First-principles data

| Crystal | Symmetry | Case | Theory | Remark | Energy relative to the P2/c structure [meV/atom] |
|---|---|---|---|---|---|
| rhombohedral intermetallic PbSn | R-3m | - | LDA (VWN) | doubtful: it includes the strain energy of another functional's geometry | -29.85 |
| M'-type YTaO4 | - | started as Pc | PBEsol | - | 0.00 |
| hexagonal ordered Sn0.5Ge0.5 | P63mc | - | PET-MAD-S 1.6 (machine-learned potential) | - | -254.8 |
| hexagonal ordered Si0.5Sn0.5 | P63mc | - | LDA | doubtful: it includes the strain energy of another functional's geometry | -76.56 |
| rhombohedral intermetallic CoFe | R-3m | - | EAM (force field) | - | 34.95 |
| ilmenite-type ZnSnO3 | R-3 | - | PBE | - | -124.8 |
| tetragonal aluminum tantalum oxide (AlTaO4) | I41/a | - | MACE-MPA-0 (machine-learned potential) | - | 45.05 |